Computed values

orthorhombic IrNi$_2$W [Cmcm, #63] by r²SCAN → calculated band gap 0.00 eV
CaBiF7 [Imma] by HSE06 → calculated band gap 4.22 eV
triclinic BrFHg$_4$O$_2$ [P-1, #2] by HSE06 → calculated band gap 2.42 eV
tetragonal AuCuI$_2$ [P-42m, #111] by HSE06 → calculated band gap 2.27 eV
triclinic ClLiO$_4$ [P-1, #2] by r²SCAN → calculated band gap 6.99 eV
tetragonal LiMgTe$_2$Tl [I-4m2, #119] by HSE06 → calculated band gap 2.25 eV
orthorhombic HfMnO$_3$ [Ibca, #73] by r2SCAN+U → calculated band gap 2.66 eV
monoclinic P$_2$Pb$_2$Se$_6$ [P2$_1$/c, #14] by HSE06+D3 → calculated band gap 2.23 eV [experiment: band gap = 1.88 eV]
cubic F$_6$PdTl$_2$ [Fm-3m, #225] by r²SCAN → calculated band gap 1.95 eV
Hf2Bi [I4/mmm] by PBE → calculated band gap 0.00 eV
triclinic HMg$_2$O$_5$P [P-1, #2] by PBE → calculated band gap 4.82 eV
B2 ClTl by DD-RSH-CAM with spin-orbit coupling → calculated band gap 2.73 eV [experiment: band gap = 3.25 eV (CsCl structure, 4.2 K, indirect, X6+ to R6-)]
K3Bi2O2F5 [I4/mmm] by DD-r2SCANH with spin-orbit coupling → calculated band gap 6.23 eV
rhombohedral La$_2$N$_6$NbRe [R3, #146] by HSE06 → calculated band gap 1.80 eV
scheelite-type AgO$_4$Re by an optimally tuned hybrid with spin-orbit coupling → calculated band gap 5.03 eV
orthorhombic IScTe [Pmmn, #59] by r2SCAN+D4 → calculated band gap 1.01 eV